Computed values

formula, system, functional, remark, result
"conversion of surface-bound SiHOC(CH3)(CHC(CH3)(O)) to surface-bound SiOC(CH3)(CHC(CH3)(O)) plus one H adatom on the silicon-terminated (011) face of IrSi (b the shortest axis, c the longest)", -, optB88-vdW//rev-vdW-DF2, the same calculation in rev-vdW-DF2 missed its lab check, transition-state energy relative to the adsorbed reactant 0.83 eV
"*MoCl5 → *MoCl4 + *Cl on CH3*-precovered Mo(110), 7.1 CH3* nm⁻²", 1.12 nm² surface supercell, optB88-vdW//rev-vdW-DF2, "the same calculation in rev-vdW-DF2 missed its lab check on clean surfaces' barriers; the layer rearranges into a higher form than its reference, and a lower one may exist", transition-state energy relative to the adsorbed reactant 0.47 eV; apparent activation energy relative to the gas-phase reactant -1.51 eV
the reaction H2* → 2 H* on Ir(111) precovered with 15.5 Zn per nm², 1.03 nm² cell, rev-vdW-DF2, "this method missed its lab check on clean surfaces' barriers; only an estimate, as no saddle converged", transition-state energy relative to the adsorbed reactant 1.46 eV; reverse reaction barrier with respect to separately adsorbed products 0.61 eV; apparent activation energy relative to the gas-phase reactant 1.43 eV
"H atom transfer from adsorbed CH2OH to the Si-terminated NiSi2(111) surface, leaving CHOH*", -, RPBE//rev-vdW-DF2, -, transition-state energy relative to the adsorbed reactant 1.51 eV